optB88-vdW//rev-vdW-DF2 predicts that SiHCl3 adsorbate on the Si-terminated (111) surface of CoSi2 precovered with 3.4 C₂H₅C₅H₄ per nm² (slab cell with a surface area of 1.49 nm²) (remark: the same calculation in rev-vdW-DF2 missed its lab check on clean surfaces; the layer has a lower arrangement that the search missed; the clean surface's cell may differ in width) has a change in adsorption energy from the clean surface (positive if weaker) of -0.08 eV. rev-vdW-DF2 gives Ru(Me-amd)2(CO)2 adsorbed on Ru(10-15) precovered with 5.9 CH3 per nm² (1.69 nm² cell, Me-amd: N,N'-dimethylacetamidinate) (remark: this method missed its lab check on clean surfaces; the layer rearranges into a higher form than its reference, and a lower one may exist; an adsorbed state may be short-lived; the search may have missed a lower arrangement of the layer) a change in adsorption energy from the clean surface (positive if weaker) of 3.65 eV. r2SCAN+rVV10//rev-vdW-DF2 predicts that chd adsorbed on Rh(111) precovered with 1.9 acac per nm² (1.57 nm² cell, acac: acetylacetonate, chd: 1,3-cyclohexadiene) (remark: the same calculation in rev-vdW-DF2 missed its lab check on clean surfaces; the slab's lower magnetic state isn't used; the clean surface's cell may differ in width) has a change in adsorption energy from the clean surface (positive if weaker) of 0.36 eV. rev-vdW-DF2 predicts that Mo(PhMe)2 adsorbed on Mo(110) precovered with 9.1 O per nm² (1.75 nm² cell) (remark: this method missed its lab check on clean surfaces; includes a transfer of charge that depends on the cell, and is probably overstated; it binds differently on the clean surface) has a change in adsorption energy from the clean surface (positive if weaker) of 0.43 eV. rev-vdW-DF2 gives cyclo[C(CHCH3)CHCHCHCH] adsorbed on Ru/Si-terminated CsCl-type RuSi(110) precovered with 12.3 Si per nm² (slab cell with a surface area of 0.97 nm²) (remark: this method missed its lab check on clean surfaces; the clean surface was searched harder than the layer) a change in adsorption energy from the clean surface (positive if weaker) of 0.18 eV. r2SCAN+rVV10//rev-vdW-DF2 predicts that CH3CHOH/Ir(111) precovered with hfac at a density of 1.9 nm⁻² (1.61 nm² cell, hfac: hexafluoroacetylacetonate) (remark: the same calculation in rev-vdW-DF2 missed its lab check on clean surfaces; the clean surface's cell may differ in width) has a change in adsorption energy from the clean surface (positive if weaker) of -0.15 eV. optB88-vdW//rev-vdW-DF2 gives SiHI3/PF3-covered δ-Ni2Si(100) (b < a < c, Ni-terminated, 2.9 PF3/nm²) (slab cell with a surface area of 1.05 nm²) (remark: the same calculation in rev-vdW-DF2 missed its lab check on clean surfaces; the layer rearranges into a higher form than its reference, and a lower one may exist; an adsorbate has partly split; an adsorbed state may be short-lived; it may split as it lands) a change in adsorption energy from the clean surface (positive if weaker) of -0.04 eV. RPBE//rev-vdW-DF2 gives RuCl2(CO)3 adsorbed on the CH3-precovered Al-terminated RuAl(100) surface (5.6 CH3/nm²) (slab cell with a surface area of 1.07 nm²) (remark: the same calculation in rev-vdW-DF2 missed its lab check on clean surfaces; the layer rearranges into a higher form than its reference, and a lower one may exist; an adsorbed state may be short-lived; it may split as it lands; it binds differently on the clean surface) a change in adsorption energy from the clean surface (positive if weaker) of 2.79 eV. optB88-vdW//rev-vdW-DF2 predicts that SiCl4 on Ni/Si-terminated NiSi(111) with 7.8 preadsorbed Ni atoms/nm² (slab cell with a surface area of 1.16 nm²) (remark: the same calculation in rev-vdW-DF2 missed its lab check on clean surfaces; it binds differently on the clean surface) has a change in adsorption energy from the clean surface (positive if weaker) of -0.41 eV. r2SCAN+rVV10//rev-vdW-DF2 predicts that SiH2I2 adsorbed on Si-terminated IrSi(011) (axes b < a < c) precovered with 2.5 CH2CHCH2 per nm² (1.57 nm² cell) (remark: the same calculation in rev-vdW-DF2 missed its lab check on clean surfaces; it may split as it lands; an adsorbed state may be short-lived; it binds differently on the clean surface) has a change in adsorption energy from the clean surface (positive if weaker) of 0.36 eV. RPBE//rev-vdW-DF2 gives AlH3(N(CH3)3) adsorbed on Al-terminated Al3Ti(110) precovered with 3.6 N(CH3)2 per nm² (slab cell with a surface area of 1.4 nm²) (remark: the same calculation in rev-vdW-DF2 missed its lab check on clean surfaces; an adsorbed state may be short-lived; it may split as it lands; it binds differently on the clean surface) a change in adsorption energy from the clean surface (positive if weaker) of 0.80 eV. optB88-vdW//rev-vdW-DF2 predicts that adsorbed SiH3SiH2 on Si-terminated Mo3Si(110) carrying 14.8 pre-adsorbed F per nm² (slab cell with a surface area of 1.35 nm²) (remark: the same calculation in rev-vdW-DF2 missed its lab check on clean surfaces; the surface itself rearranges; the layer rearranges into a higher form than its reference, and a lower one may exist; an adsorbate has partly split; the layer has a lower arrangement that the search missed; may include a further rebuilding of the surface) has a change in adsorption energy from the clean surface (positive if weaker) of 1.44 eV.